Computed values

* BaLaTi2N5 (P4/mmm): DFT-PBEsol D(E) averaged from about 0.2 eV below to about 0.2 eV above E_F 0.606 states/eV per atom, polycrystalline shear modulus in the Voigt-Reuss-Hill approximation 68.27 GPa, Young's modulus (Voigt–Reuss–Hill average) 179.2 GPa, C11 274.6 GPa, C12 136.5 GPa, C13 97.94 GPa
* Zr2Cu3AgGe4 (C222), on the lattice of Zr2Cu3AgSi4: DFT-PBEsol D(E) averaged from about 0.2 eV below to about 0.2 eV above E_F 0.273 states/eV per atom
* Co5SnAs2 (Immm): r2SCAN+rVV10 D(E) averaged from about 0.2 eV below to about 0.2 eV above E_F 0.575 states/eV per atom, spin polarisation near the Fermi level -8.37 %, maximum spin magnetic moment on a single atom 1.399 μ_B
* Au2AgSn4 (R-3m): HSE03+SOC D(E) averaged from about 0.2 eV below to about 0.2 eV above E_F 0.363 states/eV per atom
* TiPtSi2 (Pmmm): DFT-PBEsol D(E) averaged from about 0.2 eV below to about 0.2 eV above E_F 0.544 states/eV per atom, mean carrier speed at the Fermi energy 4.472 10⁵ m/s
* CoAg (R-3m), at 4 GPa: DFT-PBEsol D(E) averaged from about 0.2 eV below to about 0.2 eV above E_F 1.133 states/eV per atom, mean carrier speed at the Fermi energy 3.200 10⁵ m/s, spin polarisation near the Fermi level -74.45 %, maximum spin magnetic moment on a single atom 1.724 μ_B, atomic orbital magnetic moment (most magnetic element) 0.089 μ_B
* Ti5Ni3 (P4/mmm), (001) biaxial strain, ε = +2.4%: DFT-PBEsol D(E) averaged from about 0.2 eV below to about 0.2 eV above E_F 1.101 states/eV per atom, energy relative to the unstrained structure 4.629 meV/atom, mean in-plane normal stress in the tension-positive convention 2.642 GPa
* A15 V3Sn (Pm-3n), uniaxially strained by -3.6% along [111], zero transverse strain: DFT-r2SCAN D(E) averaged from about 0.2 eV below to about 0.2 eV above E_F 1.337 states/eV per atom, energy relative to the unstrained structure 12.81 meV/atom, axial stress under uniaxial loading (tensile positive) -7.762 GPa
* TlGaSTe (P3m1): DFT (LDA) D(E) averaged from about 0.2 eV below to about 0.2 eV above E_F 0.114 states/eV per atom
* VMn3 (Pm-3m): rSCAN D(E) averaged from about 0.2 eV below to about 0.2 eV above E_F 1.372 states/eV per atom, mean carrier speed at the Fermi energy 3.721 10⁵ m/s
* In4NPBi2 (P3m1), at 4 GPa: DFT-HSE06 (remark: doubtful) D(E) averaged from about 0.2 eV below to about 0.2 eV above E_F 0.337 states/eV per atom
* Fe2CoNiB4 (Amm2): DFT-PBEsol D(E) averaged from about 0.2 eV below to about 0.2 eV above E_F 0.378 states/eV per atom, spin polarisation near the Fermi level -11.31 %, maximum spin magnetic moment on a single atom 0.714 μ_B
* Fe2Pt (C2/m): DFT (LDA) (remark: doubtful: the cells may differ in a second way, such as a distortion that only some of them made, so their differences needn't come from the stated change) D(E) averaged from about 0.2 eV below to about 0.2 eV above E_F 1.141 states/eV per atom, spin polarisation near the Fermi level -0.09 %
* Ag2AuIn4 (C2/m): DFT-PBEsol D(E) averaged from about 0.2 eV below to about 0.2 eV above E_F 0.392 states/eV per atom
* Au5In2Sn2 (P-3m1): DFT-HSE06 D(E) averaged from about 0.2 eV below to about 0.2 eV above E_F 0.299 states/eV per atom
* CsAuF4 (P4/mmm): DFT (LDA) D(E) averaged from about 0.2 eV below to about 0.2 eV above E_F 0.160 states/eV per atom
* RuAgCo (Pmm2): LDA (VWN) D(E) averaged from about 0.2 eV below to about 0.2 eV above E_F 1.420 states/eV per atom, spin polarisation near the Fermi level -51.37 %, maximum spin magnetic moment on a single atom 1.757 μ_B
* Nb (Im-3m), +0.8% biaxial strain in the (110) plane: DFT-HSE06 D(E) averaged from about 0.2 eV below to about 0.2 eV above E_F 1.253 states/eV per atom, mean carrier speed at the Fermi energy 6.666 10⁵ m/s, energy relative to the unstrained structure 0.093 meV/atom, mean in-plane normal stress in the tension-positive convention 0.426 GPa
* La3Zn2Sn2 (Immm): vdW-DF D(E) averaged from about 0.2 eV below to about 0.2 eV above E_F 0.856 states/eV per atom
* ordered Mg0.25Cd0.75Te (Pm-3m): DFT-r2SCAN D(E) averaged from about 0.2 eV below to about 0.2 eV above E_F 0.408 states/eV per atom
* Pt (Fm-3m), -1.2% uniaxial strain along [001]: DFT-r2SCAN D(E) averaged from about 0.2 eV below to about 0.2 eV above E_F 1.758 states/eV per atom, mean carrier speed at the Fermi energy 4.280 10⁵ m/s, energy relative to the unstrained structure 0.479 meV/atom, axial stress under uniaxial loading (tensile positive) -1.207 GPa
* Sn2PtTe6 (P-3m1), (10-10) biaxial strain, ε = -2.4%: r2SCAN+rVV10 D(E) averaged from about 0.2 eV below to about 0.2 eV above E_F 0.355 states/eV per atom, mean in-plane normal stress in the tension-positive convention -1.473 GPa
* beta1-Cu3Al, (110) biaxial strain, ε = -1.5%: DFT-r2SCAN D(E) averaged from about 0.2 eV below to about 0.2 eV above E_F 0.251 states/eV per atom, mean carrier speed at the Fermi energy 12.31 10⁵ m/s, energy relative to the unstrained structure 5.756 meV/atom, mean in-plane normal stress in the tension-positive convention -4.939 GPa
* Cu3Ga (Pm-3m): vdW-DF3-opt1 D(E) averaged from about 0.2 eV below to about 0.2 eV above E_F 0.290 states/eV per atom, mean carrier speed at the Fermi energy 10.82 10⁵ m/s